Q: What does DFT-PBEsol give for Sn3SiO8 (C222, orthorhombic)?
A: The formation energy is -1.85 eV per atom.

Q: What does DFT (LDA) give for an atomically thin sheet of WMoSSe3 (Pm, monoclinic) (layer count 1) (remark: doubtful: it includes the strain energy of another functional's geometry)?
A: The formation energy is -0.72 eV per atom.

Task: estimate the PET-OMat-S (machine-learned potential) result for an atomically thin sheet of MnGeCl4 (C2/m, monoclinic) (layer count 1) (remark: doubtful: it includes the strain energy of another functional's geometry).
Answer: formation energy -1.12 eV per atom

Task: estimate the DFT (r2SCAN) result for Fe2Co3Pt2 (C2/m, monoclinic) (remark: doubtful: it relaxed to a cell whose proportions differ from the given one's by over 8%).
Answer: formation energy -0.14 eV per atom

Q: What does PET-OMat-S (machine-learned potential) give for Pd10SeS (P-1)?
A: The formation energy is -0.09 eV per atom.

Task: estimate the PBEsol+D3 result for Ag6P2TeS7 (Pm, monoclinic) (remark: doubtful: it includes the strain energy of another functional's geometry).
Answer: formation energy -0.19 eV per atom

Q: What does rev-vdW-DF2 give for Ta2ZnBr2Cl4 (C2/m, monoclinic)?
A: The formation energy is -1.02 eV per atom.

Task: estimate the MACE-MPA-0 (machine-learned potential) result for Ni2GaP (P21/c, monoclinic).
Answer: formation energy -0.47 eV per atom

Q: What does hybrid DFT (HSE06) give for SrAuAg (Pnma, orthorhombic) (remark: doubtful: it includes the strain energy of another functional's geometry)?
A: The formation energy is -0.51 eV per atom.

Q: What does MACE-MPA-0 (machine-learned potential) give for InGa3N2Sb2 (Cm)?
A: The formation energy is 0.01 eV per atom.

Task: estimate the N12 result for HfZrTa4Al2C8 (P1, triclinic).
Answer: formation energy -0.45 eV per atom

Task: estimate the SCAN+rVV10 result for Bi3InTe6 (Cmc21, orthorhombic) (remark: doubtful: it includes the strain energy of another functional's geometry).
Answer: formation energy -0.07 eV per atom